First-principles data

SCAN predicts that sodium tantalum oxide (NaTa3O8) [Pmmn, orthorhombic] (uniaxially strained by +1.2% along [010]) has a computed electronic band gap of 3.6 eV.